1. MgIn2SnO6 [R3]: r2SCAN+D3(BJ) mean electronic relative permittivity 4.016, long-wavelength refractive index (mean over directions) 2.004, birefringence (extraordinary less ordinary index) -0.050
2. ScCuS₂ [P4̄2₁m]: GAM (remark: doubtful) mean electronic relative permittivity 9.724, long-wavelength refractive index (mean over directions) 3.118
3. Y₄Te₃S₄ [C2/m]: PBEsol mean electronic relative permittivity 9.166, long-wavelength refractive index (mean over directions) 3.027
4. ZnCdAs₂O₇ [Cc]: PBEsol mean electronic relative permittivity 3.893, long-wavelength refractive index (mean over directions) 1.973
5. In2STe2 [Cm]: PBEsol (remark: doubtful) mean electronic relative permittivity 9.576, long-wavelength refractive index (mean over directions) 3.095
6. Cs₂TaOI₄Br [I4mm]: PBEsol (remark: doubtful) mean electronic relative permittivity 4.319, long-wavelength refractive index (mean over directions) 2.078
7. Rb₂Au₂SeS₃ [Amm2]: PBEsol mean electronic relative permittivity 6.654, long-wavelength refractive index (mean over directions) 2.579
8. KTaO₃ [Pm3̄m], +1.2% strain applied along the [001] axis: PBEsol mean electronic relative permittivity 5.476, long-wavelength refractive index (mean over directions) 2.340, birefringence (extraordinary less ordinary index) 0.010 [measured: unstrained KTaO3 (Pm-3m): electronic permittivity = 4.592; unstrained KTaO3 (cubic perovskite, Pm-3m): refractive index = 2.24 (single crystal, paraelectric phase)]
9. Na₂CdTiO₄ [I4̄]: PBEsol mean electronic relative permittivity 3.384, long-wavelength refractive index (mean over directions) 1.839, birefringence (extraordinary less ordinary index) 0.072
10. Ag₄Ta₂AsPO₁₂ [P1]: PBEsol mean electronic relative permittivity 4.432, long-wavelength refractive index (mean over directions) 2.105
11. Rb₂CdI₃Cl [Immm]: EV93 mean electronic relative permittivity 3.292, long-wavelength refractive index (mean over directions) 1.814
12. Na₃Li₃H₄At₂ [C222]: PBEsol mean electronic relative permittivity 4.491, long-wavelength refractive index (mean over directions) 2.119
13. B₄P₂AsSb [Amm2]: PBEsol (remark: doubtful) mean electronic relative permittivity 10.41, mean lattice thermal conductivity at 300 K 192.1 W/(m K), mean lattice thermal conductivity at 300 K with a single isotope of each element 224.9 W/(m K), long-wavelength refractive index (mean over directions) 3.227
14. MgZn5O6 [P-3m1], +1% uniaxial strain along [0001]: PBEsol (remark: doubtful) mean electronic relative permittivity 4.996, long-wavelength refractive index (mean over directions) 2.235
15. CdHfO₃ [R3̄]: r2SCAN+D3(BJ)-ATM mean electronic relative permittivity 4.292, long-wavelength refractive index (mean over directions) 2.072, birefringence (extraordinary less ordinary index) -0.082
16. Rb₂KTcO₄ [I4̄]: PBEsol (remark: doubtful) mean electronic relative permittivity 3.426, long-wavelength refractive index (mean over directions) 1.851